compound, symmetry, method, result
SnAgSe2, "R-3m, no. 166", r²SCAN, free-carrier plasma frequency 4.81 eV; √⟨v_F²⟩ 9.19 ×10⁵ m/s; ρ_0 × λ 19.8 ×10⁻¹⁶ Ω m²; minimum plasma frequency 4.46 eV; maximum Drude plasma frequency 4.97 eV; ρλ product along the best axis 18.7 ×10⁻¹⁶ Ω m²
Ir5Nb4Ti, "P4/mmm, no. 123", r²SCAN, "abs. cross section per particle volume (small sphere in water, 400–700 nm) 7.8 μm²/μm³; abs. cross section per particle volume (small sphere in water, 700–1350 nm) 6.0 μm²/μm³"